Computed values

formula & symmetry & system & theory & remark & result \\
\hline
(131) Fe3AlSi5 surface & Cmm2, #35 & - & DFT (r2SCAN) & - & r²SCAN adsorption energy E_ads of molecularly adsorbed NH3 -0.86 eV \\
YHf2VO8 & I-42m, #121 & F-for-O substitution & the study of a defect in HSE06 (on r2SCAN's structures) & - & impurity donor depth below the bottom of the conduction band with the HSE06 hybrid functional 1.36 eV; ionisation energy of the defect's deepest level with respect to the nearer band edge (HSE06) 1.36 eV \\
SrBe2N2 & I4/mcm, #140 & - & evGW0 & - & calculated band-gap energy 3.7 eV \\
zinc silicon diphosphide & Pca21, #29 & - & the study of doping limits (r2SCAN, against HSE06's band edges) & - & p-type dopability limit above the valence band edge -0.08 eV; n-type doping limit below the conduction band minimum 0.14 eV; larger of the n-type and p-type doping limits 0.14 eV \\
CsCuHfSe3 & Cmcm, #63 & - & hybrid DFT (HSE06) & - & formation energy from the elements -1.3 eV/atom \\
EuMg3(BF4)8 & C2/m & - & r2SCAN+rVV10 & the magnetic order is undecided & total magnetic moment per atom 0.2 μB per atom \\
ThScSi3Cl & Cmcm, #63 & - & DFT (r2SCAN) & - & total magnetic moment per atom 0.0 μB per atom \\
RaBaPt & R-3m, #166 & - & r2SCAN+rVV10 & - & interlayer sliding barrier 0.98 meV Å⁻²; energy barrier for interlayer sliding at the more resistant gap if two exist 1.16 meV Å⁻² \\